{"compound": "BN", "space_group": "F-43m, no. 216", "system": "B knock-on, bonded to 4 N, 184-atom cell at 0 K, kicked along [0.27 -0.77 1], 48° from pointing at a bonded neighbour, on a line that passes 0.6 Å from the B atom 2.5 Å ahead", "method": "r2SCAN molecular dynamics", "remark": "not checked against measurements; from the kinematics of one head-on collision with a free atom", "kinematic threshold energy E_th of incident H ions for any lasting lattice damage [eV]": 359, "kinematic threshold energy E_th of incident He ions for any lasting lattice damage [eV]": 142, "kinematic threshold energy E_th of incident B ions for any lasting lattice damage [eV]": 112, "kinematic threshold energy E_th of incident F ions for any lasting lattice damage [eV]": 121, "kinematic threshold energy E_th of incident Ar ions for any lasting lattice damage [eV]": 167, "kinematic threshold energy E_th of incident As ions for any lasting lattice damage [eV]": 254}